Simulation summary

compound  case  functional  remark  initial-state Ga 1s binding-energy shift (relative to its element's mean in the defect-free film) [eV]  initial-state Ga 1s binding-energy shift (relative to the same atom without the defect) [eV]
amorphous InGaZnO4 (cooled at 3 K/ps)  Ga atom (bonded to 4 O; 3.85 Å from the defect) at an O vacancy holding one H (charge -1; as H on metal; the missing O was bonded to 2 In and 1 Ga; nearest metals Ga at 1.5 Å, In at 1.8 Å, In at 2.3 Å, Zn at 3.1 Å and Zn at 3.2 Å)  r2SCAN  not checked against measurements; a learned potential made the glass; it may ionize in a larger cell; metals trap two of the electrons, and in HSE06 such forms are almost never as stable as charge +1; without the cell's charged background, about 0.2 eV higher per unit of positive charge; with the core hole its sign may differ  -0.01  -0.23